M'-YTaO4 (P2/c) (+3% biaxial strain in the (100) plane) was studied in GLLB-SC, where its m_h* (harmonic average over directions) equals 2.418 mₑ.